Simulation summary

At the DFT-r2SCAN level, trigonal CdTi8B14Sb (space group P-3m1) shows a crystallographic density Dx of 5.22 g cm⁻³, an energy above the convex hull of competing phases of 39 meV/atom, an energy of cohesion of 6.31 eV atom⁻¹ and a DOS at EF of 0.18 per eV per atom.

At the DFT-r2SCAN level, tetragonal Mg3CrO12S2 (space group I41/amd) shows a crystallographic density Dx of 3.34 g cm⁻³ and an energy of cohesion of 4.79 eV atom⁻¹.

At the DFT-r2SCAN level, MnCoRhSb (space group P4/nmm) shows a crystallographic density Dx of 9.68 g cm⁻³, an energy above the convex hull of competing phases of 45 meV/atom, an energy of cohesion of 4.32 eV atom⁻¹ and a DOS at EF of 0.20 per eV per atom.

According to DFT-r2SCAN, tetragonal Pt9Rh7Ta4 (space group P4/mmm) has a crystallographic density Dx of 17.74 g cm⁻³, an energy above the convex hull of competing phases of 34 meV/atom, an energy of cohesion of 6.64 eV atom⁻¹ and a DOS at EF of 0.82 per eV per atom.

At the DFT-r2SCAN level, monoclinic ScLa4N5 (space group C2/m) shows a crystallographic density Dx of 6.43 g cm⁻³, an energy above the convex hull of competing phases of 123 meV/atom and an energy of cohesion of 5.91 eV atom⁻¹.

According to DFT-r2SCAN, orthorhombic Cu4CaSr (space group Immm) has a crystallographic density Dx of 5.12 g cm⁻³, an energy of cohesion of 3.29 eV atom⁻¹ and a DOS at EF of 0.376 per eV per atom.

According to DFT-r2SCAN, cubic Ga3Pt8Y3 (space group Pm-3m) has a crystallographic density Dx of 12.70 g cm⁻³, an energy above the convex hull of competing phases of 276 meV/atom, an energy of cohesion of 5.54 eV atom⁻¹ and a DOS at EF of 0.50 per eV per atom.

At the DFT-r2SCAN level, hexagonal Cr3Sc2N6 (space group P63/mcm) shows a crystallographic density Dx of 5.20 g cm⁻³, an energy above the convex hull of competing phases of 246 meV/atom, an energy of cohesion of 5.33 eV atom⁻¹ and a DOS at EF of 0.03 per eV per atom.

At the DFT-r2SCAN level, Pd2Dy2O7 pyrochlore shows a crystallographic density Dx of 8.30 g cm⁻³ and an energy above the convex hull of competing phases of -110 meV/atom.

At the r²SCAN+U level, monoclinic Co8IO31S7F (space group Cm) shows a crystallographic density Dx of 3.96 g cm⁻³.

At the r²SCAN+rVV10 level, CsAg2I3 (space group P-4m2) shows a crystallographic density Dx of 5.26 g cm⁻³, an energy above the convex hull of competing phases of 21 meV/atom and an energy of cohesion of 2.68 eV atom⁻¹.

According to DFT-r2SCAN, tetragonal SrSi (strontium monosilicide) (space group I41/acd) has a crystallographic density Dx of 3.43 g cm⁻³, an energy of cohesion of 3.66 eV atom⁻¹ and a DOS at EF of 0.022 per eV per atom. Experiment gives SrSi (CrB type (CaSi isotype), Cmcm) a density of 3.39 g/cm³ (single crystal).

According to r²SCAN+rVV10, hexagonal Sr4BaO5 (space group P63/mmc) has a crystallographic density Dx of 5.36 g cm⁻³, an energy above the convex hull of competing phases of 6 meV/atom and an energy of cohesion of 5.42 eV atom⁻¹.

According to DFT-r2SCAN, rhombohedral Pt2Pd2Co (space group R-3m) has a crystallographic density Dx of 15.24 g cm⁻³, an energy above the convex hull of competing phases of 29 meV/atom, an energy of cohesion of 4.94 eV atom⁻¹ and a DOS at EF of 0.92 per eV per atom.

At the DFT-r2SCAN level, rhombohedral AcSrS2 (space group R-3m) shows a crystallographic density Dx of 5.64 g cm⁻³, an energy above the convex hull of competing phases of 35 meV/atom, an energy of cohesion of 5.15 eV atom⁻¹ and a DOS at EF of 0.37 per eV per atom.

According to DFT-PBEsol, orthorhombic AlBeLuO4 (space group Pnma) has a crystallographic density Dx of 6.46 g cm⁻³ and an energy above the convex hull of competing phases of 29 meV/atom.